Calculated properties

Formula & Case & Functional & Remark & Result \\
\hline
homogeneous gas reaction in which RhCl(PF3) oxidatively adds CH3OH to afford RhH(CH3O)Cl(PF3) & - & PW6B95-D3(BJ)//ωB97X-D3(BJ) & the same calculation in ωB97M-V missed its lab check on activation energies & activation enthalpy ΔH‡ at 298 K for the triplet pathway from isolated reactants 119.0 kJ mol⁻¹ \\
gas-phase formation of SiH$_{2}$BrN(CH$_{3}$)$_{2}$ and H$_{2}$ from SiH$_{3}$N(CH$_{3}$)$_{2}$ and HBr by protonolysis & - & r2SCAN-D4//ωB97X-D3(BJ) & the same calculation in ωB97M-V missed its lab check on activation energies & enthalpy of activation at 298 K (singlet pathway, from separated reactants) 82.0 kJ mol⁻¹ \\
bimolecular oxidative-addition reaction between Ru(C$_{6}$H$_{6}$)(g) and HF(g) producing RuH(C$_{6}$H$_{6}$)F(g) & - & PW6B95-D3(BJ)//ωB97X-D3(BJ) (ωB97X-V for some structures) & the same calculation in ωB97M-V missed its lab check on activation energies & activation enthalpy ΔH‡ at 298 K for the triplet pathway from isolated reactants 33.8 kJ mol⁻¹ \\
the gas-phase oxidative addition Ir(acac)(cod) + N2H4 → Ir(acac)(NH2)2(cod) & acac: acetylacetonate, cod: 1,5-cyclooctadiene & r2SCAN-D4//ωB97X-D3(BJ) & the same calculation in ωB97M-V missed its lab check on activation energies; spin-contaminated & enthalpy of activation at 298 K (singlet pathway, from separated reactants) 133.2 kJ mol⁻¹ \\
gas-phase EtCp protonolysis (EtCp)Rh(CO)2 + CH$_{3}$SH → Rh(CH$_{3}$S)(CO)$_{2}$ + EtCpH & EtCpH: 1-ethylcyclopentadiene & PW6B95-D3(BJ)//ωB97X-D3(BJ) & the same calculation in ωB97M-V missed its lab check on activation energies; the saddle lies below the separated products; part of the path wasn't followed, so the barrier may be higher & enthalpy of activation at 298 K (singlet pathway, from separated reactants) 69.7 kJ mol⁻¹ \\
the gas-phase silylation SiBr4 + SiH2Cl2 → SiHCl2SiBr3 + HBr & - & PBE0-D3(BJ)//ωB97X-D3(BJ) & not checked against measurements & enthalpy of activation at 298 K (singlet pathway, from separated reactants) 231.7 kJ mol⁻¹ \\
gas-phase abstraction Rh(Me-amd)(CO)$_{2}$ + Br → Rh(CH$_{3}$NC(CH$_{2}$)NCH$_{3}$)(CO)$_{2}$ + HBr & Me-amd: N,N'-dimethylacetamidinate & PW6B95-D3(BJ)//ωB97X-D3(BJ) & the same calculation in ωB97M-V missed its lab check on activation energies; the saddle lies below the separated products & activation enthalpy ΔH‡ at 298 K for the doublet pathway from isolated reactants 27.7 kJ mol⁻¹ \\
gas-phase ligand exchange via proton transfer HfI$_{4}$ + (CH$_{3}$)$_{3}$CNH$_{2}$ → Hf((CH$_{3}$)$_{3}$CNH)I3 + HI & - & r2SCAN-D4//ωB97X-D3(BJ) & the same calculation in ωB97M-V missed its lab check on activation energies & enthalpy of activation at 298 K (singlet pathway, from separated reactants) 48.4 kJ mol⁻¹ \\
gas-phase ligand-exchange reaction SiH$_{2}$I$_{2}$ + Al(CH$_{3}$)$_{2}$Cl → SiHClI$_{2}$ + AlH(CH$_{3}$)$_{2}$ & - & ωB97M-V//ωB97X-D3(BJ) & not checked against measurements; the saddle lies below the separated products & enthalpy of activation at 298 K (singlet pathway, from separated reactants) 76.9 kJ mol⁻¹ \\
bimolecular oxidative-addition reaction between IrCl(CO)$_{3}$(g) and SiH$_{2}$Cl$_{2}$(g) producing Ir(SiH$_{2}$Cl)Cl$_{2}$(CO)$_{3}$(g) & - & ωB97M-V//ωB97X-D3(BJ) & this method missed its lab check on activation energies & enthalpy of activation at 298 K (singlet pathway, from separated reactants) 100.5 kJ mol⁻¹ \\
the gas-phase addition WO2Cl2 + SiH3N(CH3)2 → WO(N(CH3)2)(SiH3O)Cl2 & - & CCSD(T)//ωB97X-D3(BJ) & not checked against measurements; its basis overbinds saddles with such heavy atoms, so the barrier is probably too low & enthalpy of activation at 298 K (singlet pathway, from separated reactants) -17.9 kJ mol⁻¹ \\
gas-phase addition Mo((CH3)3CN)2Cl2 + NH3 → Mo((CH3)3CNH)((CH3)3CN)(NH2)Cl2 & - & PBE0-D3(BJ)//ωB97X-D3(BJ) & not checked against measurements & enthalpy of activation at 298 K (singlet pathway, from separated reactants) 73.0 kJ mol⁻¹ \\
homogeneous gas reaction in which RuF5 and SiH(CH3)3 swap ligands to yield RuHF4 and SiF(CH3)3 & - & PW6B95-D3(BJ)//ωB97X-D3(BJ) & not checked against measurements & H(TS) − H(separated reactants) at 298 K on the quartet path -99.5 kJ mol⁻¹ \\
gas-phase reaction Al(N(CH$_{3}$)$_{2}$)3 + NH$_{2}$ → Al(CH$_{3}$NCH$_{2}$)(N(CH$_{3}$)$_{2}$)2 + NH$_{3}$ & - & r2SCAN-D4//ωB97X-D3(BJ) & the same calculation in ωB97M-V missed its lab check on activation energies; the saddle lies below the separated products & activation enthalpy ΔH‡ at 298 K for the doublet pathway from isolated reactants -130.4 kJ mol⁻¹ \\
the gas-phase abstraction NbF5 + GeH3 → NbF4 + GeH3F & - & CCSD(T)//ωB97X-D3(BJ) & the same calculation in ωB97M-V missed its lab check on activation energies; its basis overbinds saddles with such heavy atoms, so the barrier is probably too low & activation enthalpy ΔH‡ at 298 K for the doublet pathway from isolated reactants 18.3 kJ mol⁻¹ \\
gas-phase ligand-exchange reaction RhHCl$_{2}$ + SiH$_{4}$ → RhH$_{2}$Cl + SiH$_{3}$Cl & - & ωB97M-V//ωB97X-D3(BJ) & not checked against measurements & activation enthalpy ΔH‡ at 298 K for the triplet pathway from isolated reactants 66.3 kJ mol⁻¹ \\
gas-phase formation of ZrBrCl$_{3}$ and HCl from ZrCl$_{4}$ and HBr by protonolysis & - & PW6B95-D3(BJ)//ωB97X-D3(BJ) & the same calculation in ωB97M-V missed its lab check on activation energies & enthalpy of activation at 298 K (singlet pathway, from separated reactants) 20.5 kJ mol⁻¹ \\
vapor-phase protolysis Si(CH$_{3}$)$_{3}$(N(CH$_{3}$)$_{2}$) + PH$_{3}$ -> CH$_{3}$Si(CH$_{3}$)$_{2}$PH$_{2}$ + HN(CH$_{3}$)$_{2}$ & - & PBE0-D3(BJ)//ωB97X-D3(BJ) & the same calculation in ωB97M-V missed its lab check on activation energies & enthalpy of activation at 298 K (singlet pathway, from separated reactants) 128.5 kJ mol⁻¹ \\
the gas-phase reaction Si(CH3)3(NHSi(CH3)3) + Si(NH2)(OSiH3)3 → Si(CH3)3(NH2) + Si(CH3)3(NHSi(OSiH3)3) & second reactant: a molecular model of an amino group on oxide; surface modeled: silicon oxynitride & r2SCAN-D4//ωB97X-D3(BJ) & not checked against measurements & enthalpy of activation at 298 K (singlet pathway, from separated reactants) 94.0 kJ mol⁻¹ \\
gas-phase oxidative addition TaHCp2 + CH3OH → TaH2(CH3O)Cp2 & - & PW6B95-D3(BJ)//ωB97X-D3(BJ) & the same calculation in ωB97M-V missed its lab check on activation energies; strong spin-orbit coupling is left out & enthalpy of activation at 298 K (singlet pathway, from separated reactants) -11.0 kJ mol⁻¹ \\
gas-phase formation of In(CH$_{3}$)(OH)$_{2}$ and CH$_{4}$ from In(CH$_{3}$)$_{2}$(OH) and H$_{2}$O by protonolysis & - & ωB97M-V//ωB97X-D3(BJ) & this method missed its lab check on activation energies & enthalpy of activation at 298 K (singlet pathway, from separated reactants) 58.2 kJ mol⁻¹ \\
gas-phase ligand exchange via proton transfer Al(CH$_{3}$)$_{2}$Cl + CH$_{3}$C(O)OH → Al(CH$_{3}$C(O)O)(CH$_{3}$)Cl + CH$_{4}$ & - & CCSD(T)//ωB97X-D3(BJ) & the same calculation in ωB97M-V missed its lab check on activation energies & enthalpy of activation at 298 K (singlet pathway, from separated reactants) -80.8 kJ mol⁻¹ \\
gas-phase formation of InH$_{2}$(CH$_{3}$) and CH$_{4}$ from InH(CH$_{3}$)$_{2}$ and H$_{2}$ by protonolysis & - & CCSD(T)//ωB97X-D3(BJ) & the same calculation in ωB97M-V missed its lab check on activation energies; its basis overbinds saddles with such heavy atoms, so the barrier is probably too low & enthalpy of activation at 298 K (singlet pathway, from separated reactants) 143.8 kJ mol⁻¹ \\
gas-phase ligand exchange MoHCp(CO)3 + Zn(C2H5)2 → Mo(C2H5)Cp(CO)3 + ZnH(C2H5) & - & ωB97M-V//ωB97X-D3(BJ) & not checked against measurements; a lower saddle may exist & enthalpy of activation at 298 K (singlet pathway, from separated reactants) 189.0 kJ mol⁻¹ \\